First-principles data

When an O atom (bonded to 1 In, 2 Ga and 1 Zn; 2.58 Å from the defect) at an O vacancy holding one H (charge +1; as H on metal; the missing O was bonded to 1 In and 3 Ga; nearest metals Ga at 1.6 Å, Ga at 2.3 Å, In at 2.4 Å, Ga at 2.5 Å and Ga at 3.1 Å) in a-In–Ga–Zn–O with cation ratio In:Ga:Zn = 1:3:2 is calculated with LAK on r²SCAN geometries (remark: such values missed their lab check; a learned potential made the glass), the NQCC C_Q for ¹⁷O is 2.63 MHz. When an O atom (neighbours Ga at 1.85 Å (which has 5 O), Zn at 1.88 Å (4 O), In at 2.09 Å (5 O); 2.77 Å from the defect) at an O vacancy holding one H (charge -1; as H on metal; the missing O was bonded to 2 In and 1 Ga; nearest metals Ga at 1.9 Å, In at 2.0 Å, In at 2.2 Å, Zn at 3.3 Å and Zn at 3.4 Å) in InGaZnO4 in a low-density amorphous state at 4.75 g/cm³ is calculated with HSE06 on r²SCAN geometries (remark: such values missed their lab check; a learned potential made the glass; the structure isn't a minimum in HSE06; metals trap two of the electrons, and in HSE06 such forms are almost never as stable as charge +1), the NQCC C_Q for ¹⁷O is 5.18 MHz and the electric field gradient asymmetry parameter is 0.64. We ran PBE0-D3(BJ) on the gas-phase reaction Sb(OEt)3 + HF → SbF(OEt)2 + EtOH (remark: not checked against measurements; the reactants first form a complex; the barrier from the reactants' complex may be much higher) and found that its enthalpy of activation, ΔH‡, at T = 298 K for a single step, with separated reactants as the zero of enthalpy is -19.6 kJ/mol and its S(TS) − ΣS(separated reactants) at 298 K and 1 bar, one step is -156 J/(mol K). When the reaction Ni(iPr-amd)2(g) + 4 SiH2I2(g) → NiSi2(s) + 2 CH3CH(CH3)NC(CH3)NC(CH3)CH3(g) + 2 SiI4(g) + 5 H2(g) (iPr-amd: N,N'-diisopropylacetamidinate) is calculated with rev-vdW-DF2 (remark: this method missed its lab check, putting depositions too far uphill), the reaction energy (electronic) is -0.63 eV, the reaction Gibbs energy at 200 °C with all gaseous species at partial pressures of 1 bar is -3.36 eV, the reaction Gibbs energy at 300 °C with all gaseous species at partial pressures of 1 bar is -3.84 eV and the reaction Gibbs energy at 400 °C with all gaseous species at partial pressures of 1 bar is -4.32 eV. When the reaction Co(iPr-amd)2* → Co(CH3CH(CH3)NC(CH2)NCH(CH3)CH3)(iPr-amd)* + H* on Si-terminated CoSi2(111) precovered with 5.4 Cl per nm² (1.49 nm² cell, iPr-amd: N,N'-diisopropylacetamidinate) is calculated with r²SCAN+rVV10//rev-vdW-DF2 (remark: the same calculation in rev-vdW-DF2 missed its lab check on clean surfaces' barriers; includes a transfer of charge that depends on the cell, and is probably overstated; may be bound too weakly, as this method favours another spin), the energy barrier for the surface reaction from the adsorbed initial state is 1.39 eV. We ran ωB97M-V//r²SCAN+rVV10 on the reaction C6H4N3* + H2O → benzotriazole + OH* at a full inhibitor layer of benzotriazole (bound by benzotriazole + OH* → C6H4N3* + H2O; 2.1 per nm²) on amorphous SiO2 with 4.1 OH per nm² (1.45 nm² cell) (remark: r2SCAN+rVV10 missed its lab check on layers' densities and losses; one patch of a glass that a learned potential made; the slab has a lower form) and found that its reaction energy before product desorption, relative to the separated reactants is -1.03 eV, its overall energy change of reaction from isolated reactants to isolated products is -0.21 eV and its reaction energy for desorption of the gaseous product is 0.82 eV. We ran HSE06 on r²SCAN+rVV10 geometries on wurtzite Al0.75Sc0.25N with Y on 16.7% of the cation sites ((0001) film at +2% biaxial strain, one quasi-random Al28Sc12Y8N48 cell, lowest unconstrained path found for polarization reversal in 48 formula units) and found that its calculated energy band gap (at the transition state) is 3.59 eV. When the reaction HCOOH* → CHOH* + O* on Mo(110) precovered with 10.7 F per nm² (1.12 nm² cell) is calculated with RPBE//rev-vdW-DF2 (remark: the layer rearranges into a higher form than its reference, and a lower one may exist; the layer has a lower arrangement that the search missed; the barrier may be far too high, as the top wasn't joined to the reactant; no saddle, as the path falls straight to the products), the barrier along the proposed path, relative to the adsorbed reactant is 0.43 eV and the proposed-path E_max relative to infinitely separated product adsorbates is 1.44 eV. We ran ωB97M-V//ωB97X-D3(BJ) on the gas-phase dissociation B(OiPr) → B + OiPr (remark: not checked against measurements) and found that its bond dissociation energy at 0 K is 6.40 eV. We ran LAK on r²SCAN geometries on an O atom (bonded to 2 In and 2 Zn; to 1 In, 1 Ga and 2 Zn without the defect; 2.52 Å from the defect) at interstitial H (charge -1; as H on metal; nearest metals Ga at 1.5 Å, In at 2.3 Å, Zn at 2.5 Å, Zn at 2.5 Å and Zn at 3.1 Å) in a-In–Ga–Zn–O with cation ratio In:Ga:Zn = 1:1:4 (remark: such values missed their lab check; a learned potential made the glass; usually not the lowest form at this charge; includes a lasting rearrangement of the glass) and found that its NQCC C_Q for ¹⁷O is 1.68 MHz. When H loss from cyclic CH2CH2CH2CH2CH* to cyclic CH2CH2CH2CHCH* and adsorbed H on Al-terminated Al3Ti(110) is calculated with optB88-vdW//rev-vdW-DF2 (remark: not checked against measurements), the surface reaction energy ΔE, each adsorbate in its own cell is 0.40 eV. We ran r²SCAN on r²SCAN+rVV10 geometries on a surface Al atom (bonded to 9 Al, and to O of the adsorbate; 0.2 Å above the adsorbate-free surface's top heavy atom) beside the adsorbed product of the step MoO2Cl2 → MoO2Cl* + Cl* on clean Al(111) surface (surface coverage 0.91 nm⁻²) (remark: not fully relaxed in its magnetic state; the product may have lower forms) and found that its ground-state partial charge on Al from Bader analysis is 0.87 e and its Bader charge on Al in the core-hole state, including the charge of the hole is -0.40 e. When an O atom (bonded to 3 In; 1.84 Å from the defect) at interstitial H (charge +1; as a hydroxyl; nearest metals In at 2.7 Å, In at 2.7 Å, In at 2.8 Å, In at 3.1 Å and In at 3.3 Å) in amorphous form of In2O3 is calculated with r²SCAN (remark: not checked against measurements; a learned potential made the glass; includes a lasting rearrangement of the glass; without the cell's charged background, about 0.2 eV higher per unit of positive charge; with the core hole its sign may differ), the initial-state O 1s core-level binding energy shift relative to the O average in the defect-free film is -0.36 eV and the initial-state O 1s core-level binding energy shift relative to the same atom in the defect-free structure is 0.19 eV. We ran r²SCAN+rVV10 on polar orthorhombic (Pca21) Hf0.5Zr0.5O2 with Ba on 3.12% of the cation sites and compensating vacancies on 1.56% of the O sites ((001) film at +1% biaxial strain, one quasi-random Zr16Hf15BaO63 cell, single domain, axis 1 the long one and 3 along the polarization as counted from fluorite) (remark: not checked against measurements) and found that its 33 component of the piezoelectric stress tensor e is -1.80 C m⁻², its 31 component of the piezoelectric stress tensor e is -2.18 C m⁻², its 32 component of the piezoelectric stress tensor e is -1.91 C m⁻², its 15 component of the piezoelectric stress tensor e is -0.40 C m⁻² and its 24 component of the piezoelectric stress tensor e is 0.52 C m⁻². When the reaction Ni(Cp)* + H* → Ni* + CpH* on Ni(111) is calculated with harmonic transition-state theory on rev-vdW-DF2 (remark: this method missed its lab check on barriers; a lower path, on which other bonds change too, may exist; only an estimate, as no saddle converged), the log10 of the site-normalized forward rate constant in s⁻¹ at unit coverages, 200 °C is -1.3, the log10 of the site-normalized forward rate constant in s⁻¹ at unit coverages, 300 °C is 1.1, the log10 of the site-normalized forward rate constant in s⁻¹ at unit coverages, 400 °C is 2.7 and the log10(k_rev/s⁻¹) at 300 °C, per site at unit coverages is 9.0. We ran r²SCAN-D4//ωB97X-D3(BJ) on the gas-phase reaction Ru(dmbd)(CO)2 + Si(OH)(NH2)3 → RuH(OSi(NH2)3)(dmbd)(CO)2 (second reactant: a molecular model of a silanol on nitride; surface modeled: silicon nitride; dmbd: 2,3-dimethylbutadiene) (remark: not checked against measurements; part of the path wasn't followed, so the barrier may be higher) and found that its enthalpy of activation at 298 K (singlet pathway, from separated reactants) is 71.6 kJ/mol.